DFT results

ordinary carbon-carbon bond near the boundary between SiO2 and the polar faces of the 4H polytype of SiC (model 4), 1.1 Å into the 4H-SiC from interface 1, the Si face, (0001), of 4H-SiC against SiO2, total charge +1, reaction: among the atoms of C-H-C, a step that breaks C-H and forms C-C and O-H; r2SCAN meta-GGA (remark: one path at one site in one model; a more direct path may be much lower; the products have a lower arrangement; not checked against measurements); reverse reaction barrier 1.05 eV
GaSb (space group F-43m), under a constant hydrostatic tension of 2 GPa, in shear on (111) along [11-2], other stresses relaxed, stress and strain counted from the hydrostatic state; r2SCAN meta-GGA; enthalpy per atom relative to the unsheared state at a shear strain of 42% 265.2 meV/atom; enthalpy per atom relative to the unsheared state at a shear strain of 45.5% 294.1 meV/atom
dissociation of adsorbed CH3 into adsorbed CH2 and H on the C-covered, Al-terminated Al3Ti(110) surface (12.1 C nm⁻²), periodic surface cell of 1.4 square nanometres; harmonic transition-state theory on rev-vdW-DF2 (remark: this method missed its lab check on clean surfaces' barriers; the surface itself rearranges; the layer rearranges into a lower form than its reference; the layer has a lower arrangement that the search missed; counts from the reactant's rearranged layer; the search may have missed a lower arrangement of the layer; may include a further rebuilding of the surface); 200 °C forward rate constant, log10(k/s⁻¹) 1.3; 300 °C forward rate constant, log10(k/s⁻¹) 3.3; 400 °C forward rate constant, log10(k/s⁻¹) 4.6
cubic Mo (space group Im-3m, no. 229), (100) cleavage through a layer of substitutional Al on Mo sites, 2.52 Al atoms/nm² (1 per 4 primitive surface cells), charge-neutral supercell, cleaved between atomic layers 1.58 Å apart; r2SCAN meta-GGA (remark: r2SCAN probably overstates the clean faces' magnetism); energy per unit area to pull the two half-crystals rigidly apart by 0.25 Å 0.439 J/m2; energy per unit area to pull the two half-crystals rigidly apart by 0.45 Å 1.140 J/m2; energy per unit area to pull the two half-crystals rigidly apart by 0.65 Å 1.943 J/m2; energy per unit area to pull the two half-crystals rigidly apart by 0.9 Å 2.932 J/m2; energy per unit area to pull the two half-crystals rigidly apart by 1.4 Å 4.510 J/m2; energy per unit area to pull the two half-crystals rigidly apart by 2.2 Å 5.924 J/m2
hexagonal Ti (space group P63/mmc, no. 194), interstitial Cl diffusion, highest saddle point for 3D diffusion, Cl coordinated by 6 Ti, host Ti displaced from lattice sites; r2SCAN meta-GGA; minimum Cl-Ti distance 2.20 angstrom; Cl–vacancy distance (vacancy on the nearest ideal Ti site) 1.47 angstrom; site-to-site distance d for the Cl jump 2.32 angstrom
AlI3* + CuCl* → AlClI3* + Cu* step on the (001) facet of the η2 phase of CuAl with Al/Cu termination, Miller indices referred to axes b < c < a; optB88-vdW//rev-vdW-DF2 (remark: the same calculation in rev-vdW-DF2 missed its lab check; the barrier may be too low, as DFT didn't follow the whole path); reaction barrier referenced to the separately adsorbed reactants 0.35 eV
non-crystalline In–Ga–Zn oxide with [In]:[Ga]:[Zn] = 1:2:1, In atom (bonded to 6 O at 2.09 to 2.27 Å), non-defective cell, melt-quench realization 8; r²SCAN with semicore states (remark: such values missed their lab check, which had only other elements; a learned potential made the glass); ¹¹⁵In nuclear quadrupole coupling constant (C_Q) 160 MHz
gallium nitride GaN, O-on-N substitution neighboring an interstitial F atom, charge 0, Cs symmetry, atom: the defect's F, with 3 Ga, 1 O and 2 N as neighbours; r2SCAN meta-GGA; on-site IFC along the stiffest principal axis (rest of the lattice fixed) 17.3 eV/Å²; on-site force constant along the intermediate principal axis (all other atoms fixed) 10.7 eV/Å²; on-site force constant along the softest direction (all other atoms fixed) 10.4 eV/Å²
transition state of the gas-phase reaction MoCp2 + B(OH)(OSiH3)2 → MoH(OB(OSiH3)2)Cp2, singlet path; second reactant: a molecular model of boron's hydroxyl; surface modeled: silica; ωB97X-D3(BJ); r_H–O (breaking bond) 1.25 angstrom; Mayer bond order for the H-O bond being cleaved 0.36; forming Mo–H bond length 1.79 angstrom; Mayer bond order between the bond-forming Mo and H atoms 0.47; forming Mo–O bond length 2.23 angstrom; Mayer bond order between the bond-forming Mo and O atoms 0.22
amorphous In-Ga oxide (In:Ga = 2:1), O atom (neighbours Ga at 1.88 Å (which has 5 O), In at 2.03 Å (4 O), In at 2.28 Å (6 O), In at 2.31 Å (6 O); 3.87 Å from the defect) at an O vacancy (charge +2; the missing O was bonded to 2 In and 1 Ga; nearest metals Ga at 2.0 Å, In at 2.0 Å, In at 2.5 Å, In at 3.4 Å and In at 3.4 Å), 1 eV broadening, energy scale calibrated to ZnO's measured peak; r²SCAN with a full core hole (remark: such values missed their lab check; a learned potential made the glass); oxygen K-edge XAS onset (0.25 Mb cross-section threshold) 531.62 eV; O K-edge absorption centroid position in the 528–548 eV window 538.62 eV; O K-edge XANES peak energy (peak 1 of 4) 534.2 eV; O K-edge absorption peak energy (2nd of 4 peaks) 535.7 eV; O K-edge XAS peak energy E_peak (3rd of 4) 538.2 eV; 4th peak energy in O K-XANES (of 4 peaks) 541.8 eV
o-Hf0.5Zr0.5O2(100) on a-SiO2, Zr atom (bonded to 6 O at 2.04 to 2.28 Å; 3.8 Å from the defect's centre; 1.4 Å into the orthorhombic Hf0.5Zr0.5O2 from the interface) at an O vacancy with added H (charge +3; 1.4 Å into the amorphous SiO2 from the interface) in a stack; PBEsol ΔSCF on HSE06 geometries (remark: atoms' shifts narrowly missed their lab check; one small model of the interface; the alloy is an ordered stand-in; includes a wider rearrangement of the stack; atoms move off their sites; the passivant doesn't stay bonded at the defect); Zr 3d core-level shift relative to the same atom in the defect-free structure 1.13 eV; Zr 3d ΔBE, initial-state part (with defect minus without, same atom) 1.15 eV; final-state (screening) contribution to the Zr 3d binding energy shift relative to the same atom in the defect-free structure -0.02 eV
m-HfO2, interstitial Ni atom, spin magnetic moments of 1 and 0 μB in charge states +1 and 0, respectively; HISS (remark: a lower electronic state was found; one vibration describes it poorly; such values missed their lab check); HR factor, q = +1, starting at the q = 0 geometry 80; ħω_eff, charge state q = +1, along the +1/0 configuration coordinate 20 meV; HR factor, q = 0, starting at the q = +1 geometry 82; ħω_eff, charge state q = 0, along the +1/0 configuration coordinate 23 meV